First-principles data

crystal, system, functional, remark, core-level Zr 3d5/2 binding-energy shift (relative to the substrate's own line) [eV], initial-state part of the Zr 3d5/2 shift (relative to the substrate's own line) [eV], final-state (screening) part of the Zr 3d5/2 shift (relative to the substrate's own line) [eV]
"hydroxylated monoclinic ZrO2(-111), with 4.5 bridging OH per nm²", "Zr atom (in C9H17N2O3Zr; bonded to 2 N and 5 C, and to 2 O of the surface) of the adsorbed product of the step O-Zr(C5H5)(NMe2)2* + O3 → O-Zr(C5H5)(NMe2)(NMeCH2-OOOH)* (earlier: ZrCp(NMe2)3 binds at O-H and loses NMe2 as HNMe2), coverage 0.75 per nm²", r2SCAN ΔSCF on r2SCAN+rVV10 geometries, "its lab check passed, but had no case like this; the product may have lower forms; less sure for a transition metal in a compound", -0.37, -0.15, -0.22